gas-phase dissociative electron attachment e⁻ + SiMe2(nBu) → SiMe2 + nBu⁻; r²SCAN-D4//ωB97X-D3(BJ) (remark: not checked against measurements); minimum energy thermochemically required for the reaction at 0 K 2.82 eV
otherwise clean Si(001)-2×1 with rebonded SB steps, reaction CH3* + H* → CH4(g) (recombinative desorption) at two neighbouring rebonded atoms at a step's foot (Si-CH3 and Si-H), 4.73 nm² cell; RPBE//r²SCAN+rVV10 (remark: not checked against measurements; other bonds change too; the steps were kept buckled, though a level form with spins is lower in some methods); energy required to desorb the gaseous product -0.04 eV